Computed values

BPt2 (P4/mmm, #123) by PET-OMat-S (machine-learned potential) -> bulk modulus 247 GPa